Cd2Mg2SSe3 (space group P1) / r2SCAN+D4 / mean electronic relative permittivity: 5.470 / long-wavelength refractive index (mean over directions): 2.339
Al2B2CaO7 (space group R32) / DFT-LDA / mean electronic relative permittivity: 2.527 / long-wavelength refractive index (mean over directions): 1.590 / birefringence (extraordinary less ordinary index): -0.076
GaI4Na3 (space group I4/mmm) / r2SCAN meta-GGA / mean electronic relative permittivity: 4.267 / long-wavelength refractive index (mean over directions): 2.066 / birefringence (extraordinary less ordinary index): -0.143
Sn2OFBr (space group Cmme) / r2SCAN meta-GGA / mean electronic relative permittivity: 5.562 / long-wavelength refractive index (mean over directions): 2.358
GaBr2I (space group P63/mmc), -1.5% biaxial strain in the (11-20) plane / r2SCAN meta-GGA / mean electronic relative permittivity: 4.638 / long-wavelength refractive index (mean over directions): 2.154
BaCa2O4Sr (space group P4/mmm) / AM05 / mean electronic relative permittivity: 3.974 / long-wavelength refractive index (mean over directions): 1.994 / birefringence (extraordinary less ordinary index): 0.001
Ag2LaSe4Y (space group P2/m) / r2SCAN meta-GGA / mean electronic relative permittivity: 7.824 / long-wavelength refractive index (mean over directions): 2.797
CaNa2O2 (space group P-3m1) / HLE16 / mean electronic relative permittivity: 2.733 / long-wavelength refractive index (mean over directions): 1.653 / birefringence (extraordinary less ordinary index): -0.036
As2Ba3H3Mg3Sb (space group R3) / DFT (PBEsol) / mean electronic relative permittivity: 8.943 / long-wavelength refractive index (mean over directions): 2.990 / birefringence (extraordinary less ordinary index): -0.123
GaInS6Sb2 (space group R3) / DFT (PBEsol) (remark: doubtful) / mean electronic relative permittivity: 12.59 / long-wavelength refractive index (mean over directions): 3.548
BeTe2Zn (space group P-4m2) / r2SCAN meta-GGA / mean electronic relative permittivity: 7.346 / long-wavelength refractive index (mean over directions): 2.710 / birefringence (extraordinary less ordinary index): 0.016
Sr2AuP (space group Fm-3m) / SOGGA11 (remark: doubtful) / mean electronic relative permittivity: 19.18 / long-wavelength refractive index (mean over directions): 4.379
AsO3Y (space group R3m) / DFT (PBEsol) / mean electronic relative permittivity: 3.474 / long-wavelength refractive index (mean over directions): 1.864 / birefringence (extraordinary less ordinary index): -0.088
AuCsSe2Zn (space group Cmme), +2.25% shear strain between [001] and [100] / r2SCAN+D4 / mean electronic relative permittivity: 5.323 / long-wavelength refractive index (mean over directions): 2.307
BaSSe3Sr5Te2 (space group Cm) / DFT (PBEsol) / mean electronic relative permittivity: 5.671 / long-wavelength refractive index (mean over directions): 2.381
tetragonal O2Zr / DFT (PBEsol) / mean electronic relative permittivity: 5.588 / long-wavelength refractive index (mean over directions): 2.364 / birefringence (extraordinary less ordinary index): -0.130; vs lab value: electronic permittivity 4.9 (tetragonal, average over directions); O2Zr (phase not stated): size of the birefringence 0.07; O2Zr (tetragonal, P42/nmc): refractive index 2.05 (film, visible region, approximate)
cassiterite (O2Sn) / r2SCAN+D3(BJ)-ATM / mean electronic relative permittivity: 4.095 / long-wavelength refractive index (mean over directions): 2.024; vs lab value: electronic permittivity 4.1 (approximate value), refractive index 1.9968 (cassiterite, at 589 nm, anisotropic crystal)
LiNa2O3 (space group Cm) / r2SCAN+D3(BJ)-ATM / mean electronic relative permittivity: 2.393 / long-wavelength refractive index (mean over directions): 1.547
Be2MgSe4Zn (space group I-4) / r2SCAN+D3(BJ)-ATM / mean electronic relative permittivity: 5.466 / long-wavelength refractive index (mean over directions): 2.338 / birefringence (extraordinary less ordinary index): -0.031
CaFNSr (space group R3m) / EV93 / mean electronic relative permittivity: 4.143 / long-wavelength refractive index (mean over directions): 2.035 / birefringence (extraordinary less ordinary index): -0.303
LaNaS2 (space group R-3m) / r2SCAN+D3(BJ)-ATM / mean electronic relative permittivity: 4.748 / long-wavelength refractive index (mean over directions): 2.179 / birefringence (extraordinary less ordinary index): -0.253
AsBr6K2Tl (space group R3), on the lattice of K2TlAsCl6 / DFT (PBEsol) (remark: doubtful) / mean electronic relative permittivity: 6.342 / long-wavelength refractive index (mean over directions): 2.518
AgBr (space group P42/mnm) / r2SCAN meta-GGA / mean electronic relative permittivity: 3.845 / long-wavelength refractive index (mean over directions): 1.961; vs lab value: AgBr (Fm-3m): electronic permittivity 4.6 (from n squared), refractive index 2.2 (at 10000 nm)
NbO10P2Sb (space group P4mm), +1.6% biaxial strain in the (001) plane / r2SCAN meta-GGA / mean electronic relative permittivity: 3.756 / long-wavelength refractive index (mean over directions): 1.938